DFT results

Crystal, System, Theory, Shortest Rh–C bond distance between the central atom and a ligand [Å], Largest Rh-C separation between central Rh and a ligand C [Å], IAO charge on the central Rh [e], q(Rh) of the central atom from Bader analysis [e]
gaseous Rh(MeCp)(chd), "chd: 1,3-cyclohexadiene", PBE0-D3(BJ), 2.088, 2.265, 0.69, 0.47